We ran r2SCAN+D4 on Cu2GaBTe4 in I-4 (uniaxially strained by -0.5% along [100]) and found that its calculated bandgap is 1.0 eV.
We ran DFT-PBEsol on intermetallic WPtHg in P4/nmm and found that its calculated bandgap is 0.0 eV.
When intermetallic AuZn2Al in I-4m2 is calculated with DFT-PBEsol, the calculated bandgap is 0.0 eV.
We ran DFT-HSE06 on intermetallic HfRhCo4 in F-43m and found that its calculated bandgap is 0.0 eV.
We ran TASK on MgCd3Te4 in Pmm2 (+3.6% shear strain between [001] and [010]) and found that its calculated bandgap is 2.3 eV.
When chalcopyrite copper gallium diselenide (+1% (100) biaxial strain) is calculated with DFT-HSE06, the calculated bandgap is 1.3 eV. In experiments on unstrained CuGaSe2 (chalcopyrite, I-42d), the band gap is 1.67 eV (direct).
We ran DFT (LDA) on TaVCSe2 in P3m1 and found that its calculated bandgap is 0.0 eV.
We ran r2SCAN0 on BiAsO4 in I41/a (-1% biaxial strain in the (110) plane) and found that its calculated bandgap is 5.4 eV.
When barium calcium fluoride (BaCaF4) in Cmcm is calculated with DFT-HSE06, the calculated bandgap is 8.0 eV.
When intermetallic WMoPtNi in Pmmm is calculated with HSEsol, the calculated bandgap is 0.0 eV.
We ran DFT-HSE06 on NaGaO2 in I-42d and found that its calculated bandgap is 4.5 eV.
We ran DFT-PBEsol on intermetallic BaSrAgZn in R3m and found that its calculated bandgap is 0.0 eV.